{"compound": "baddeleyite-type hafnium oxide", "system": "Sr_Hf-C_O pair", "method": "HSE06", "binding energy (> 0 is attractive) for Fermi energy at mid-gap [eV]": 2.48, "binding energy (> 0 is attractive) for Fermi energy at the conduction band edge [eV]": -1.73}
{"compound": "alpha-alumina", "space_group": "R-3c", "system": "Ge_Al-C_Al pair", "method": "HSE06", "binding energy (> 0 is attractive) for (C_Al–Ge_Al)^{••} from C_Al^{•} + Ge_Al^{•} [eV]": 0.47, "binding energy (> 0 is attractive) for (C_Al–Ge_Al)^{•} from C_Al^{×} + Ge_Al^{•} [eV]": 0.81, "binding energy (> 0 is attractive) for (C_Al–Ge_Al)^{×} from C_Al′ + Ge_Al^{•} [eV]": 1.09}
{"compound": "HZO (HfZrO4)", "space_group": "Pc", "system": "La_Zr-La_Hf pair, ordered arrangement of the alloy atoms", "method": "HSE06", "binding energy (> 0 is attractive) for Fermi energy at mid-gap [eV]": -0.06, "binding energy (> 0 is attractive) for Fermi energy at the conduction band edge [eV]": -0.06, "binding energy (> 0 is attractive) for neutral defects [eV]": 0.80}
{"compound": "wurtzite AlN", "space_group": "P63mc", "system": "Zn on Al's site next to Zn on Al's site", "method": "HSE06", "binding energy (> 0 is attractive) for (Zn_Al–Zn_Al)^{•} from Zn_Al^{×} + Zn_Al^{•} [eV]": 0.27, "binding energy (> 0 is attractive) for (Zn_Al–Zn_Al)^{×} from Zn_Al^{×} + Zn_Al^{×} [eV]": 0.11, "binding energy (> 0 is attractive) for (Zn_Al–Zn_Al)′ from Zn_Al′ + Zn_Al^{×} [eV]": 0.28, "binding energy (> 0 is attractive) for (Zn_Al–Zn_Al)′′ from Zn_Al′ + Zn_Al′ [eV]": -0.63}